According to r2SCAN+rVV10, the reaction [CO2]H* + RuO4 → [CO2]ORuO2(OH)* at a full inhibitor layer of HCOOH (bound by HCOOH + OH* → CHO2* + H2O; 4.1 per nm²), less one molecule per cell, on amorphous SiO2 with 4.1 OH per nm² (1.45 nm² cell) (remark: one patch of a glass that a learned potential made; the reference layer relaxed to a lower form; the slab has a lower form) has a reacting H-O distance at the transition state of 1.25 Å, a reacting C-O distance at the transition state of 2.10 Å and a reacting C-H distance at the transition state of 1.31 Å.